r2SCAN gives a gallium-for-boron substitution (9-fold site) in Fe₃B₄ (space group Immm) (1 in 20) a density of states within about 0.4 eV of the Fermi level of 0.439 states/eV per atom, a spin polarisation near the Fermi level of -31.80 %, a net spin moment of the cell of 27.42 μB and a largest spin moment on one atom of 2.226 μB. WC gives Zr substituting for Ba in scheelite-type BaWO4 (space group I41/a) (1 in 4) (remark: doubtful: it includes the strain energy of another functional's geometry) a substitution energy of 3.41 eV.